DFT results

crystal  space group  case  functional  Bader charge of B [e]  Bader volume of B [Å³]
CoSi  P213, no. 198  one B atom captured by the Co monovacancy, B next to 3 Co and 4 Si  r²SCAN  -0.77  9.7